First-principles data

Q: What does DFT (PBEsol) give for Zr3In (P63/mmc)?
A: The lowest optical phonon at the zone centre (negative if imaginary) is 84.13 cm⁻¹.

Task: estimate the DFT (PBEsol) result for Sr2ZrSnO6 (P21/c).
Answer: lowest optical phonon at the zone centre (negative if imaginary) 93.08 cm⁻¹

Task: estimate the EAM (force field) result for Pt4PdNi5 (P4/mmm).
Answer: lowest optical phonon at the zone centre (negative if imaginary) 40.65 cm⁻¹

Task: estimate the DFT (PBEsol) result for NbV2Ga2 (C2/m, #12).
Answer: lowest optical phonon at the zone centre (negative if imaginary) 157.9 cm⁻¹

Task: estimate the MACE-MPA-0 (machine-learned potential) result for In3As2Sb (Cmc2_1, #36).
Answer: lowest optical phonon at the zone centre (negative if imaginary) 33.78 cm⁻¹

Q: What does DFT (PBEsol) give for Li2AcBS4 (I-42m, #121)?
A: The lowest optical phonon at the zone centre (negative if imaginary) is 111.7 cm⁻¹.

Task: estimate the r2SCAN meta-GGA result for In3Al2P5 (C2/m, #12).
Answer: lowest optical phonon at the zone centre (negative if imaginary) 67.54 cm⁻¹

Q: What does PET-OMat-S (machine-learned potential) give for CaNi2SiAs (I4mm, #107)?
A: The lowest optical phonon at the zone centre (negative if imaginary) is 109.1 cm⁻¹.

Task: estimate the Stillinger-Weber (force field) result for Cd2Hg2ZnTe5 (I-4m2, #119).
Answer: lowest optical phonon at the zone centre (negative if imaginary) 33.28 cm⁻¹

Task: estimate the DFT (PBEsol) result for Zr2Sn (I4/mcm, #140).
Answer: lowest optical phonon at the zone centre (negative if imaginary) 72.59 cm⁻¹

Q: What does DFT (PBEsol) give for Na2Tl3Br5 (C2/m, #12)?
A: The lowest optical phonon at the zone centre (negative if imaginary) is 29.42 cm⁻¹.

Q: What does PET-MAD-S 1.6+D3(BJ) (machine-learned potential) give for CsClF (I4/mmm, #139)?
A: The lowest optical phonon at the zone centre (negative if imaginary) is 36.27 cm⁻¹.

Task: estimate the PET-OMat-S (machine-learned potential) result for YScSe2 (P-3m1, #164).
Answer: lowest optical phonon at the zone centre (negative if imaginary) 145.9 cm⁻¹

Task: estimate the EAM (force field) result for Pd2AuCu3 (P4/mmm, #123).
Answer: lowest optical phonon at the zone centre (negative if imaginary) 81.77 cm⁻¹

Q: What does DFT (PBEsol) give for ZrNbGa (P4/nmm, #129)?
A: The lowest optical phonon at the zone centre (negative if imaginary) is 103.0 cm⁻¹.

Q: What does DFT (PBEsol) give for CrIr2 (P-62m)?
A: The lowest optical phonon at the zone centre (negative if imaginary) is 100.2 cm⁻¹.